B2NP (P-4m2, no. 115), point defect Si_N, 1 in 16 by r2SCAN meta-GGA → unit-cell parameter a 2.924 Å, unit-cell edge length c 8.257 Å, ⟨d⟩ from the doped site to its 4 NNs 1.954 Å, ΔV_atom/V_atom 2.450 %
cadmium gallium hafnium oxide (Cd3Ga2HfO8) (P1, no. 1), point defect Cu_Cd (site 3 of 3), 1 in 6 by r2SCAN meta-GGA → unit-cell parameter a 3.366 Å, lattice parameter b 5.933 Å, unit-cell edge length c 9.009 Å, ⟨d⟩ from the doped site to its 4 NNs 1.963 Å, ΔV_atom/V_atom -2.742 %
Y2RhGa3 (P63/mmc), (10-10) surface, 9.4 Å film by HSE06 hybrid DFT → theoretical band gap E_g 0.00 eV
Sn2Ge2STe3 (Pm), neutral Ge-on-Sn antisite (2-fold site), 32-atom cell, from the pure elements by SevenNet-l3i5 (machine-learned potential) (remark: doubtful: it includes the strain energy of another functional's geometry) → formation energy E_f 0.42 eV
clinopyroxene CoSrGe2O6(001) surface, 5.3 Å film by HSE06 hybrid DFT → electron affinity 2.89 eV
intermetallic Ag4ZnIn2(001) surface (C2/m, no. 12), 14.6 Å film by DFT (PBEsol) (remark: doubtful) → electronic density of states near the Fermi level (within about 0.2 eV) 0.319 states/eV per atom
silver indium fluoride (Ag5InF8) (I-4, no. 82) by r2SCAN meta-GGA → unit-cell parameter a 7.123 Å, unit-cell edge length c 7.276 Å
AuAgCs10O4Te2 (I4/mmm, no. 139) by rMS-RPBEl (remark: doubtful: it includes the strain energy of another functional's geometry) → mixing enthalpy with respect to P4/mmm Cs5AgO2Te and P4/mmm Cs5AuO2Te 0.156 meV/atom